Simulation summary

| formula | symmetry | system | functional | remark | heat of formation [eV per atom] | observed |
|---|---|---|---|---|---|---|
| Ag-Cu-Sn compound Ag5CuSn2 | No. 25 | - | LAK | doubtful: it includes the strain energy of another functional's geometry | 0.14 | - |
| TaVC2 (tantalum vanadium carbide) | No. 123 | - | PET-OMAD-S (machine-learned potential) | - | -0.56 | - |
| In8Se5S3 | No. 8 | - | LDA | doubtful: it includes the strain energy of another functional's geometry | -0.51 | - |
| Sr2HfTiO6 (strontium hafnium titanium oxide) | No. 87 | - | MACE-MPA-0 (machine-learned potential) | - | -3.41 | - |
| GeZnO2 | Pmc21 | - | GGA-PBEsol | - | -1.32 | - |
| NiAs2 (nickel arsenide) | No. 15 | - | LDA | - | -0.17 | - |
| WSiO4 | No. 30 | - | SCAN | doubtful: it includes the strain energy of another functional's geometry | -2.22 | - |
| Sc2AlGaN4 (scandium aluminum gallium nitride) | No. 123 | - | GGA-PBE | - | -1.13 | - |
| InAgCu2 | P-3m1 | - | GGA-PBEsol | - | 0.19 | - |
| Ti4CN2 | No. 139 | - | PET-MAD-S 1.6 (machine-learned potential) | - | -1.56 | - |
| WSe2 (tungsten selenide) | - | freestanding sheet | GGA-PBE | doubtful: it includes the strain energy of another functional's geometry | -0.46 | - |
| CrNbN2 (chromium niobium nitride) | No. 166 | - | MACE-MPA-0 (machine-learned potential) | - | -0.67 | - |
| HfZr2SiO8 | I-4 | - | GGA-PBE | - | -3.27 | - |
| Ta2S5 (tantalum sulfide) | No. 25 | - | GGA-PBE | - | -0.63 | - |
| NaLaTi2O6 (sodium lanthanum titanium oxide) | No. 121 | - | r²SCAN | - | -3.37 | - |
| Ta2F (tantalum fluoride) | No. 69 | - | r²SCAN | - | -0.93 | - |
| Pb3ZnS3Se | No. 6 | - | GGA-PBEsol | - | -0.43 | - |
| Cd2SSe | No. 123 | - | LDA | - | -0.51 | - |
| BaAs2V2O8 | No. 148 | - | PBE+U | - | -2.25 | - |
| GeSi3O8 | No. 71 | - | PW91 | doubtful: it includes the strain energy of another functional's geometry | -2.39 | - |
| MgSnN2 | R3m | - | GGA-PBE | - | -0.21 | - |
| Mg-Al compound MgAl2 | No. 63 | - | PET-MAD-S 1.6 (machine-learned potential) | - | 0.03 | - |
| cubic HfO2 | No. 225 | - | GGA-PBEsol | - | -3.62 | HfO2 (phase not stated): formation enthalpy -271 kcal/mol (298 K) |
| SiC | No. 187 | - | vdW-DF-cx | - | 0.36 | SiC (phase not stated): formation enthalpy -65.3 kJ/mol, or -0.338 eV/atom (298 K, marked uncertain) |
| cubic SrSnO3 | No. 221 | - | WC | doubtful: it includes the strain energy of another functional's geometry | -2.22 | - |
| CuZnAlSb2 (copper zinc aluminum antimonide) | No. 47 | - | r²SCAN | - | 0.25 | - |
| LiAg3 | P63/mmc | - | optB86b-vdW | doubtful: it includes the strain energy of another functional's geometry | -0.13 | - |
| Zr3Co3GeSi2 | No. 174 | - | SevenNet-l3i5 (machine-learned potential) | - | -0.79 | - |
| Pt-Bi compound PtBi4 | No. 125 | - | PET-OMat-S (machine-learned potential) | - | -0.10 | - |
| HfZrN2 (hafnium zirconium nitride) | No. 12 | - | r²SCAN | - | -2.00 | - |
| CuInSi (copper indium silicide) | No. 107 | - | r2SCAN+rVV10 | doubtful: it includes the strain energy of another functional's geometry | 0.31 | - |
| Mg2SiO4 | No. 139 | - | RPBE | doubtful: it includes the strain energy of another functional's geometry | -2.20 | Mg2SiO4 (forsterite, Pnma): formation enthalpy -2176.9 kJ/mol (298 K) |